DFT results

r2SCAN predicts that a substitutional Zn impurity at the Pt site (Zn_Pt) in Pt2Al3 (P-3m1) (1 in every 18 substituted) has an a of 4.226 angstrom, a c lattice constant of 5.167 angstrom, a doped-site bond distance d_avg, averaged over the 11 nearest neighbours of 2.731 angstrom and a relative change in volume per atom of 0.273 %.